Simulation summary

crystal & symmetry & system & functional & remark & result \\
\hline
monoclinic SbSe3Te & #11 & (110) surface plane, Se-terminated, with 2 Se beneath & r²SCAN+rVV10 & - & directionally averaged tensile surface stress -0.3 N/m \\
monoclinic dilead trioxide (Pb2O3) & #14 & H at an interstitial site & r²SCAN with HSE06 band edges & further charges may be stable & trap level Et − Ev (−/+) 1.60 eV; trap depth Ec − Et (−/+) 0.40 eV \\
cubic boron nitride (BN) & #216 & complex formed by C incorporated on the N sublattice and Si incorporated on the B sublattice & HSE06 hybrid DFT & - & pairing energy (isolated defects minus complex) for C_N^{0} + Si_B^{+} → (C_N-Si_B)^{+} 0.07 eV; pairing energy (isolated defects minus complex) for C_N^{-} + Si_B^{+} → (C_N-Si_B)^{0} 1.04 eV \\
CdSbP & C2 & N on P's site, in the growth that favours it most & r²SCAN+rVV10 with HSE06 band edges & - & formation energy with the Fermi level at midgap 2.10 eV \\
monoclinic gallium sesquioxide & - & complex formed by Ca incorporated on the Ga sublattice and Si incorporated on the Ga sublattice & HSE06 hybrid DFT & - & pairing energy (isolated defects minus complex) for Ca_Ga^{0} + Si_Ga^{+} → (Ca_Ga-Si_Ga)^{+} 0.35 eV; pairing energy (isolated defects minus complex) for Ca_Ga^{-} + Si_Ga^{+} → (Ca_Ga-Si_Ga)^{0} 0.62 eV \\
monoclinic O8Ta2Zn3 & #15 & (001) surface plane, terminated by a half-occupied layer of Zn, with O, O, Ta, 2 O, Zn, 2 O, Ta, O, O, 2 Zn and O beneath, from the bulk band edges & r2SCAN meta-GGA & - & electron affinity χ 3.50 eV \\
scheelite lanthanum orthoniobate & - & Cl incorporated on the O sublattice & r²SCAN with HSE06 band edges & further charges may be stable & emission FWHM at 300 K for hole capture in charge state 0 0.66 eV \\
HfTa2P & Cmcm & (001) surface, ending in HfP over Ta & r2SCAN meta-GGA & - & E_vac − EF 3.66 eV \\